| Formula | Symmetry | System | Functional | Remark | Fermi contact hyperfine coupling a_iso of ¹⁷O [MHz] | Electron–nuclear dipolar coupling constant T for ¹⁷O (A∥ = A_iso + 2T) [MHz] | ¹⁷O nuclear quadrupole coupling e²Qq/h [MHz] | Spin-up minus spin-down electron count in the atom's Voronoi cell [electrons] |
|---|---|---|---|---|---|---|---|---|
| α-quartz SiO2 | P3221 | Ga on Si's site, charge 0, spin 1/2, about C1 symmetry, nucleus: O with 2 Si at 1.59 to 1.63 Å, 2.54 Å from the atom with the most spin | DD-PBE0 on HSE06 geometries | HSE06, which gave the structure, may spread the hole too far | -5.76 | -10.3 | -5.47 | 0.051 |